Simulation summary

| compound | symmetry | case | method | remark | result |
|---|---|---|---|---|---|
| Ni3In7 | Im-3m | neutral In vacancy (V_{In}) (7-fold site), 40-atom cell | r2SCAN | - | average outward relaxation of the first-neighbor shell around the defect -0.173 angstrom; maximum displacement of a host atom from its unrelaxed position 0.553 angstrom |
| (11-20) ZrAuGa surface | P-6m2 | 8.7 Å film | r2SCAN-L | doubtful: it includes the strain energy of another functional's geometry | surface energy 1.61 J/m² |
| Ta3VFe4P4 | Pm | - | optB86b-vdW | - | density of electronic states g(E) within roughly 0.4 eV on either side of the Fermi level 0.545 states/eV per atom |
| Mg2Rh2Si | P4/mbm | (100) surface, 6.1 Å film | PBEsol | - | E_vac − EF 3.84 eV |
| Zr6InAl | Pm-3 | - | r2SCAN | - | lattice constant a 5.594 angstrom |
| HfNb3In2 | P1 | - | HSEsol | - | density of electronic states g(E) within roughly 0.4 eV on either side of the Fermi level 0.533 states/eV per atom |
| Pd2InGa | P4/mmm | substitutional Cd impurity at the In site (Cd_{In}), 1 in 8 | PBEsol | - | density of electronic states g(E) within roughly 0.4 eV on either side of the Fermi level 0.349 states/eV per atom |
| ZnInNO | Pmc2_1 | neutral O vacancy (V_{O}), 32-atom cell, from the pure elements | rMS-RPBEl | doubtful: it includes the strain energy of another functional's geometry | defect formation enthalpy ΔHf 3.08 eV |
| CuMoO4-III | P-1 | - | r2SCAN | not the ground state | largest on-site spin moment 0.686 μB |
| Zn3As2O6 (zinc orthoarsenite) | P2_1/c | - | LDA | - | calculated band-gap energy 3.62 eV |
| MgIr2Sn2 | P-3m1 | - | TM | - | density of electronic states g(E) within roughly 0.2 eV on either side of the Fermi level 0.401 states/eV per atom |
| HfTi2C3 | I4/mmm | - | MACE-MPA-0 (machine-learned potential) | - | bulk modulus 244 GPa |
| Mo2Pd3 | I4/mmm | - | vdW-DF3-opt2 | doubtful: it includes the strain energy of another functional's geometry | formation energy from the elements -0.07 eV/atom |
| NbRu5Si4 | P4/mmm | - | HSE06 | doubtful: it includes the strain energy of another functional's geometry | formation energy from the elements -0.78 eV/atom |
| (110) MnRh2Ga surface | Fm-3m | 4.2 Å film | r2SCAN+rVV10 | - | surface energy 2.24 J/m² |
| Ba3NiO5 | I4/mcm | substitutional F impurity at the O site (F_{O}) (next to 6 Ba), 1 in 20 | r2SCAN | - | density of electronic states g(E) within roughly 0.4 eV on either side of the Fermi level 0.363 states/eV per atom; spin polarisation of the electronic states near the Fermi level -59.41 %; net spin magnetic moment per cell 15 μB; largest on-site spin moment 1.960 μB |